First-principles data

TiAl5 in Cmmm, No. 65 by HSE => calculated band gap 0.0 eV
Pt4AuSn in P2_1/m, No. 11 by HSE => calculated band gap 0.0 eV
SrSiAs2 in I-42d, No. 122, (110) face, 5.0-Å-thick slab by GW (G0W0 from r²SCAN) => calculated band gap 2.6 eV
IrP2 in P2_1/c, No. 14 by LC-ωPBE => calculated band gap 5.8 eV [lab value: optical gap = 1.0 eV (arsenopyrite, powder, 295 K, approximate, diffuse reflectance)]
Ti5Ru4Al in P4/mmm by HSEsol => calculated band gap 0.0 eV
Zr3Nb3Au2 in R32, No. 155 by HSE => calculated band gap 0.0 eV
CaPd4Ga2Al in R-3m, No. 166, (10-10) face, 6.2-Å-thick slab by HSE => calculated band gap 0.0 eV
Ti2WSi2 in P4/mbm, No. 127 by PBEsol+DMFT => calculated band gap 0.0 eV